Computed values

compound; case; theory; remark; E_vac − E_VBM [eV]
Al1 In2 N3; (100) surface slab, film thickness ~10 Å, plane indexed on the ordered lattice, Sc replacing the outermost In atoms; WC; -; 3.1
1T-PtSSe; nanosheet, layer count 1; DFT (PBE); doubtful; 6.1